Calculated properties

(101) face of α-cristobalite (SiO₂) bearing 4.9 single silanols (≡Si–OH) per square nanometre, reaction O-Si(SiCl3)Cl2* + H2 → O-SiH(SiCl3)Cl* + HCl (co-reactant's ligand exchange; following O-H* + Si2Cl6 → O-Si(SiCl3)Cl2* + HCl; the grafted Si is bonded to one O of the surface; SiCl3 = trichlorosilyl), simulation box cross-sectional area: 1.63 nm2 by HSE06-D3(BJ)//r²SCAN+rVV10 with a CCSD(T) cluster correction (remark: r2SCAN+rVV10 missed its lab check on barriers) → barrier height ΔE‡ referenced to the adsorbed reactant state 2.25 eV, E_TS relative to the separated reactants 2.16 eV, reverse activation barrier E_a,r with respect to the adsorbed products 1.47 eV, overall barrier for reaction and desorption, taken as the largest uphill energy difference from any earlier to any later state 2.25 eV
clean monoclinic ZrO₂(001) surface, etch step *OH + *OH → *O + H2O(g) (H2O forming from OH and a neighbouring OH; once the site has reacted with 2 HCl), simulation box with 1.07 nm² in-plane area by r²SCAN+rVV10 (remark: not checked against measurements; the initial surface may have a lower form; the surface is metastable, as it has a lower form) → E_act 1.26 eV, overall reaction barrier, taken as the greatest climb from any state to a later one on the energy profile including desorption 1.86 eV
fluorinated m-HfO₂(1̄11), F areal density 18.3 × 10¹⁴ cm⁻², ligand transfer F* + SiH4 → H* + SiH3F, which hands H to a top Hf atom (originally bonded to 5 F and 3 O), periodic surface cell, 1.31 nm² in area by ωB97M-V//r²SCAN+rVV10 (remark: r2SCAN+rVV10 missed its lab check on barriers; the starting site has a lower form; the surface is metastable, as it has a lower form) → intrinsic barrier from the adsorbed state 1.14 eV, TS energy relative to separated reactants 0.82 eV, reverse barrier height referenced to the adsorbed products 0.08 eV
(0001) face of beta-Si₃N₄ carrying 6.0 NH₂ and 6.0 NH groups per square nanometer, etch step (*N)2(*NH)Si(SH) + HF(g) → (*N)2(*NH)SiF + H2S(g) (HF replacing SH), simulation box with 1.50 nm² in-plane area by HSE06-D3(BJ)//r²SCAN+rVV10 with a CCSD(T) cluster correction (remark: r2SCAN+rVV10 missed its lab check on barriers) → ΔE‡ relative to the adsorbed reactants 2.30 eV
Si₀.₅Ge₀.₅(100)(2×1) with one F per dimer atom, etch step (*Si)SiF3 + F(g) → *Si• + SiF4(g) (F• breaking the last Si-Si back bond; once the site has reacted with 2 F2), Si site, starting bond distances to F/F/F/Si = 1.56/1.58/1.59/2.34 Å, 1.22 nm² cell by r²SCAN+rVV10 (remark: this method missed its lab check on barriers; no saddle was found; one random arrangement of the alloy; semilocal DFT tends to lower or remove radicals' barriers) → E_TS − E_IS 0.00 eV
hydroxylated α-Al₂O₃(0001) with 15.3 bridging OH per nm², reaction O-H* + TiF4 → O-TiF3* + HF (first ligand exchange), simulation box cross-sectional area: 1.37 nm2 by r²SCAN+rVV10 (remark: this method missed its lab check on barriers) → barrier height ΔE‡ referenced to the adsorbed reactant state 0.38 eV, E_TS relative to the separated reactants -0.89 eV, reverse activation barrier E_a,r with respect to the adsorbed products 0.87 eV, overall barrier for reaction and desorption, taken as the largest uphill energy difference from any earlier to any later state 0.84 eV
OH-terminated Si(111) (one OH per top-layer Si), etch step (*Si)3Si(OH) + HBr(g) → (*Si)3SiBr + H2O(g) (HBr replacing OH), simulation box with 1.15 nm² in-plane area by rev-vdW-DF2//r²SCAN+rVV10 (remark: r2SCAN+rVV10 missed its lab check on barriers; a higher saddle may lie on the way; the saddle covers only a later part of the step) → ΔE‡ relative to the adsorbed reactants 0.48 eV
Si₂N₂O (amorphous), reaction Si-N + CH3OH → Si-OCH3 + H-N of one molecule with one Si-N bond, at the bond site of the lowest-energy saddle point identified by rev-vdW-DF2 on r²SCAN+rVV10 geometries (remark: barely checked against measurements; a learned potential made the glass; probably about 0.2 eV too low, to judge by coupled cluster on molecules; the attacked bond doesn't fully break; includes the molecule's move from another atom, where it may react more easily) → E_TS − E(lowest state of the molecule beside the bond) 0.99 eV
clean InAs(111)B-2×2, reaction AsH3(g) → AsH2* + H* (dissociative adsorption) at two atoms of one trimer (bare As and bare As), 1.92 nm² cell by rev-vdW-DF2//r²SCAN+rVV10 (remark: r2SCAN+rVV10 missed its lab check on barriers) → forward reaction barrier from the adsorbed state 1.74 eV, transition state energy with respect to the isolated reactants 1.50 eV, overall energy barrier (largest rise from any state to a later one) 1.74 eV
bare Cu(111) facet, reaction F* + BF2* → BF3 (ligand's removal by a reducing agent's fragment; following BF3 → BF2* + F*; the grafted B is bonded to two Cu of the surface), slab model with a 0.88 nm² lateral cell by r²SCAN+rVV10 (remark: not checked against measurements) → ΔE‡ 0.28 eV, E_b,rev referenced to the adsorbed products 1.40 eV
Ge(001)-(2×1) with all other surface sites capped by H, reaction P(SiH3)3(g) → P(SiH3)2* + SiH3* (dissociative adsorption) at the two atoms of one dimer (bare Ge and bare Ge), slab model with a 2.56 nm² lateral cell by rev-vdW-DF2//r²SCAN+rVV10 (remark: r2SCAN+rVV10 missed its lab check on barriers) → forward reaction barrier from the adsorbed state 0.63 eV, transition state energy with respect to the isolated reactants -0.61 eV, reverse barrier height E_b,rev 1.12 eV
H-covered AlN(0001̄), reaction GeH4(g) + H* → GeH3* + H2(g) (exchange with a surface group; the molecule's Ge atom gives one of its own H atoms to the leaving group, and takes the surface's) at a surface N atom, three-quarter H coverage of the outermost atoms, 1.00 nm² cell by r²SCAN+rVV10 (remark: not checked against measurements; a lower path may exist) → E_a, measured from an intermediate 3.01 eV, E_TS relative to the separated reactants 2.41 eV, reverse activation barrier E_a,r with respect to the adsorbed products 2.50 eV